hexagonal NaBeAs (space group No. 194) / hybrid DFT (HSE06) / net magnetic moment μ: 0.0 μB per atom
rhombohedral Na$_4$BaAsP (space group No. 160) / an independent-particle absorption spectrum (r2SCAN+rVV10, shifted to HSE06's gap) / theoretical maximum solar cell efficiency for a film 50 nm thick: 15.9 % / Δn at 589 nm: 0.138 / refractive index at a wavelength of 589 nm: 3.37 / calculated offset of the absorption edge above E$_g$: 0.05 eV
hexagonal TiCoNiBe$_3$ (space group No. 187) / DFT (r2SCAN) (remark: the magnetic order is undecided) / largest local moment: 0.29 μ_B / saturation magnetisation μ_0M_s: 0.13 T / modulus of the electron spin polarization P(E$_F$): 10 % / energy of the lowest non-ferromagnetic order relative to the ferromagnetic state: 0.0 meV per magnetic atom
rhombohedral ScSiTe$_3$ (space group No. 148) / r2SCAN+rVV10 / net magnetic moment μ: 0.0 μB per atom